DFT results

Within HSE06, a nanosheet of GaInSeTe [R3m, #160] (3L) (remark: doubtful) is found to have a CBM depth below vacuum of 4.29 eV.

P on the S site (PS) (site 1 of 4) in MoS4Se4W3 [Pm, #6] (1-in-8 replacement) was studied in r2SCAN+D3(BJ), where its unit-cell edge length a equals 5.622 Å, its lattice constant b equals 3.246 Å, its lattice parameter c equals 12.57 Å, its doped-site bond distance d_avg, averaged over the 3 nearest neighbours equals 2.404 Å and its lattice volume change on a per-atom basis equals -0.570 %.

Within GGA-PBE, HfS4Sn [C2/m, #12] is found to have a density of states N(E) averaged over approximately E_F ± 0.4 eV of 0.109 states/eV per atom.

Within GGA-PBEsol, F substituting for C in TiTaC2 [R-3m] (1 in 14) is found to have a unit-cell edge length a of 3.105 Å, a lattice parameter c of 15.19 Å, a doped-site bond distance d_avg, averaged over the 6 nearest neighbours of 2.356 Å and a lattice volume change on a per-atom basis of 1.254 %.

Within HSE06@PBE, a nanosheet of SSe3W2 [Cm, #8] (1L) is found to have an IP of 5.33 eV.

NbO4Ti [I-4m2, #119] was studied in WC (remark: doubtful), where its density of states N(E) averaged over approximately E_F ± 0.4 eV equals 0.500 states/eV per atom and its spin polarisation near the Fermi level equals 40.35 %.

Within GGA-PBE, Al3HfNi3Zr2 [Amm2, #38] (remark: doubtful: it includes the strain energy of another functional's geometry) is found to have a formation energy referenced to the P-62m phases of ZrNiAl and HfNiAl of 0.267 meV atom⁻¹.

A (100)-oriented surface of titanium monosilicide (TiSi) [Cmmm, #65] (9.1-Å-thick slab) was studied in GGA-PBE, where its average nearest-neighbor distance equals 2.634 Å, its z_max − z_min of the slab's atomic positions equals 7.377 Å and its minimum nearest-neighbour distance equals 2.608 Å.